crystal & symmetry & theory & result \\
\hline
VOBr₂ & Immm & r2SCAN+U+rVV10 & elastic modulus c44 16.6 GPa; elastic modulus c55 11.5 GPa; elastic modulus c66 34.6 GPa \\
SnY₄TeSe₂ & P2/m & r2SCAN+rVV10 & elastic modulus c46 23.1 GPa \\
Ruddlesden–Popper TiLaLiO₄ & - & r2SCAN & elastic modulus c11 238 GPa; elastic modulus c12 90.5 GPa; elastic modulus c13 109 GPa; elastic modulus c33 125 GPa; elastic modulus c44 77.4 GPa; elastic modulus c66 89.1 GPa \\
Tutton salt Rb₂Cu(SO₄)₂·6H₂O & - & r2SCAN & elastic modulus c11 43.0 GPa; elastic modulus c12 19.1 GPa; elastic modulus c13 25.6 GPa; elastic modulus c22 41.8 GPa; elastic modulus c23 16.0 GPa; elastic modulus c33 39.5 GPa \\
Y2NiPd & P21/m & r2SCAN & elastic modulus c46 2.1 GPa \\
Al₃Rh₂Sr₂ & C2/m & r2SCAN & elastic modulus c44 67.1 GPa; elastic modulus c55 35.2 GPa; elastic modulus c66 30.3 GPa; elastic modulus c15 -10.2 GPa; elastic modulus c25 8.8 GPa; elastic modulus c35 21.5 GPa \\
PtRh₂Ba₈ & C2/m & r2SCAN+rVV10 & elastic modulus c11 26.4 GPa; elastic modulus c12 11.5 GPa; elastic modulus c13 4.2 GPa; elastic modulus c22 24.9 GPa; elastic modulus c23 8.1 GPa; elastic modulus c33 20.0 GPa \\
Nb₄TaBa₂O₉ & P4/mmm & r2SCAN & elastic modulus c11 427 GPa; elastic modulus c12 96.4 GPa; elastic modulus c13 101 GPa; elastic modulus c33 310 GPa; elastic modulus c44 99.5 GPa; elastic modulus c66 111 GPa \\
SnRh₂Ca₂ & Immm & r2SCAN & elastic modulus c11 154 GPa; elastic modulus c12 82.9 GPa; elastic modulus c13 60.6 GPa; elastic modulus c22 156 GPa; elastic modulus c23 39.1 GPa; elastic modulus c33 91.9 GPa \\
RhNiSr₂O₆ & I4/m & r2SCAN+U & elastic modulus c11 236 GPa; elastic modulus c12 84.7 GPa; elastic modulus c13 118 GPa; elastic modulus c33 217 GPa; elastic modulus c44 39.5 GPa; elastic modulus c66 65.3 GPa \\
C₁₀H₁₄ClNO₃ & P2₁ & r2SCAN+rVV10 & elastic modulus c44 3.1 GPa; elastic modulus c55 4.5 GPa; elastic modulus c66 5.3 GPa; elastic modulus c15 -0.3 GPa; elastic modulus c25 0.9 GPa; elastic modulus c35 -2.1 GPa \\
BiF₅ & I4/m & r2SCAN+rVV10 & elastic modulus c11 34.3 GPa; elastic modulus c12 13.0 GPa; elastic modulus c13 3.6 GPa; elastic modulus c33 246 GPa; elastic modulus c44 12.8 GPa; elastic modulus c66 16.8 GPa \\
RuSrO₄ & I4₁/a & r2SCAN & elastic modulus c16 -17.1 GPa \\
ThB₂C & R3̄m & r2SCAN & elastic modulus c11 412 GPa; elastic modulus c12 60.4 GPa; elastic modulus c13 94.6 GPa; elastic modulus c33 346 GPa; elastic modulus c44 94.0 GPa; elastic modulus c14 -0.2 GPa \\
Al₅Co₆Ti & Cmmm & r2SCAN & elastic modulus c11 358 GPa; elastic modulus c12 55.3 GPa; elastic modulus c13 107 GPa; elastic modulus c22 359 GPa; elastic modulus c23 106 GPa; elastic modulus c33 351 GPa \\
Al₇Zn₂Cr₂ & C2/m & r2SCAN & elastic modulus c11 174 GPa; elastic modulus c12 53.7 GPa; elastic modulus c13 42.6 GPa; elastic modulus c22 177 GPa; elastic modulus c23 55.0 GPa; elastic modulus c33 205 GPa \\